Simulation summary

| crystal | system | method | local moment μ_As (within atomic spheres, t = 286.47 fs) [μB] |
|---|---|---|---|
| GaAs(100)-(2×2), ending in As-S pairs | recoil ejection of As from the surface, kick along the outward normal to the As atom, which has 2 As-Ga and 1 As-S bonds to the surface and is outermost, 1.28 nm² cell at 0 K, one trajectory after a recoil of 6.679 eV | r²SCAN molecular dynamics | 1.27 |